First-principles data

| compound | space group | expt. | theory | result |
|---|---|---|---|---|
| Bi1 Mn1 O6 Te1 | #5 | - | r2SCAN+U | theoretical density 6.86 g/cm^3; E_hull (compound itself excluded from the hull) -23 meV/atom |
| Ag1 Se1 Tl1 | #62 | density 8.93 g/cm³ (TiNiSi type, X-ray diffraction) | DFT (PBE) | theoretical density 8.53 g/cm^3; E_hull (compound itself excluded from the hull) -3 meV/atom; cohesive energy Ec 2.63 eV atom⁻¹ |
| CsCd3AlTe5 | Cm | - | DFT (r2SCAN) | theoretical density 5.20 g/cm^3; E_hull (compound itself excluded from the hull) 67 meV/atom; cohesive energy Ec 2.56 eV atom⁻¹ |
| Mn5 Ni2 O12 | #2 | - | DFT (PBE) | theoretical density 4.92 g/cm^3; E_hull (compound itself excluded from the hull) 32 meV/atom; cohesive energy Ec 4.97 eV atom⁻¹ |
| BaZrSi3O9 (barium zirconium silicate) | #188 | density 3.85 g/cm³ (benitoite structure, X-ray density, X-ray powder diffraction) | DFT (r2SCAN) | theoretical density 3.78 g/cm^3; E_hull (compound itself excluded from the hull) -10 meV/atom; cohesive energy Ec 6.67 eV atom⁻¹ |
| Na5Fe2OsO8 | P-1 | - | DFT (r2SCAN) | theoretical density 5.19 g/cm^3; cohesive energy Ec 4.48 eV atom⁻¹ |
| Be1 C1 V1 | #129 | - | DFT (PBE) | theoretical density 5.01 g/cm^3; cohesive energy Ec 5.86 eV atom⁻¹; total density of states (TDOS) at EF 0.41 per eV per atom |
| LiHSe (lithium hydrogen selenide) | #40 | - | r2SCAN+rVV10 | theoretical density 2.69 g/cm^3; E_hull (compound itself excluded from the hull) -13 meV/atom; cohesive energy Ec 2.95 eV atom⁻¹ |
| Cu3AsSe4 | I-42m | density 5.61 g/cm³ | DFT (r2SCAN) | theoretical density 5.64 g/cm^3; E_hull (compound itself excluded from the hull) -17 meV/atom; cohesive energy Ec 3.28 eV atom⁻¹; total density of states (TDOS) at EF 0.23 per eV per atom |
| As2I4 | P-1 | - | DFT (r2SCAN) | theoretical density 4.35 g/cm^3; E_hull (compound itself excluded from the hull) 6 meV/atom; cohesive energy Ec 1.97 eV atom⁻¹ |
| Ca6 Ir1 Lu3 | #194 | - | DFT (r2SCAN) | theoretical density 4.44 g/cm^3; E_hull (compound itself excluded from the hull) 94 meV/atom; cohesive energy Ec 3.43 eV atom⁻¹; total density of states (TDOS) at EF 0.76 per eV per atom |
| CdTa2O6 (cadmium metatantalate) | #36 | - | DFT (r2SCAN) | theoretical density 8.45 g/cm^3; cohesive energy Ec 6.51 eV atom⁻¹ |
| C1 Li5 N3 | #8 | - | DFT (r2SCAN) | theoretical density 2.03 g/cm^3; cohesive energy Ec 3.90 eV atom⁻¹ |
| Cr3 Ga2 O8 | #12 | - | r2SCAN+U | theoretical density 4.96 g/cm^3; E_hull (compound itself excluded from the hull) -6 meV/atom |
| Ta2Be | I4/mcm | - | DFT (PBE) | theoretical density 13.78 g/cm^3; E_hull (compound itself excluded from the hull) -15 meV/atom; cohesive energy Ec 6.83 eV atom⁻¹; total density of states (TDOS) at EF 0.69 per eV per atom |
| O2H5Br | C2/m | O2H5Br (solid, P21/c): density 2.11 g/cm³ (258 K) | r2SCAN+rVV10 | theoretical density 2.31 g/cm^3; cohesive energy Ec 3.28 eV atom⁻¹ |
| BiFeO3 | Pcca | BiFeO3 (rhombohedral R3c): density 8.33 g/cm³ (powder, X-ray density, XRD Rietveld) | r2SCAN+rVV10 | theoretical density 7.42 g/cm^3; cohesive energy Ec 4.73 eV atom⁻¹ |
| inverse spinel CuFe2O4 | Imma | CuFe2O4 (tetragonal spinel, I41/amd): density 5.389 g/cm³ (powder, 298 K, X-ray diffraction) | DFT (r2SCAN) | theoretical density 5.42 g/cm^3; E_hull (compound itself excluded from the hull) 28 meV/atom; cohesive energy Ec 4.91 eV atom⁻¹ |
| CrO(PO4) | P4/n | - | r2SCAN+U+rVV10 | theoretical density 3.55 g/cm^3; E_hull (compound itself excluded from the hull) 37 meV/atom |
| Be3 Cr1 | #194 | - | DFT (r2SCAN) | theoretical density 3.60 g/cm^3; E_hull (compound itself excluded from the hull) 205 meV/atom; cohesive energy Ec 3.72 eV atom⁻¹; total density of states (TDOS) at EF 0.17 per eV per atom |
| Hf1 Zn3 | #221 | - | DFT (r2SCAN) | theoretical density 9.74 g/cm^3; cohesive energy Ec 2.91 eV atom⁻¹; total density of states (TDOS) at EF 0.57 per eV per atom |
| Li5Cr2RuO8 | C2 | - | DFT (r2SCAN) | theoretical density 4.48 g/cm^3; E_hull (compound itself excluded from the hull) 37 meV/atom; cohesive energy Ec 4.84 eV atom⁻¹ |
| F6 Hg1 Li1 Mo1 | #163 | - | r2SCAN+U | theoretical density 5.77 g/cm^3; E_hull (compound itself excluded from the hull) 65 meV/atom |
| Hf1 O9 Rb2 Zr3 | #166 | - | DFT (r2SCAN) | theoretical density 5.47 g/cm^3; cohesive energy Ec 6.65 eV atom⁻¹ |